| formula | symmetry | case | theory | remark | result |
|---|---|---|---|---|---|
| (110) Fe2GeSi surface | P4/mmm | NSP calculation | DFT-r2SCAN | - | surface energy 1.39 J/m² |
| SnVO4 | I4_1md | ion: O, by: vacancy, directions: 3 | HSE06 (on a learned potential's structures, which DFT didn't relax again where its forces were small, with any size correction from that potential's own relaxations, and in HSE06's lattice) | here with no correction for the supercell's size | migration barrier for O by vacancies in all three directions, by HSE06 0.51 eV |
| La8Ag7AuO16 | P-1 | - | r2SCANh | - | computed band gap 4.02 eV |
| Zr2PSe2 | R-3m | - | r2SCAN+rVV10, for its lowest face | - | surface energy 0.19 J/m²; work function 5.46 eV |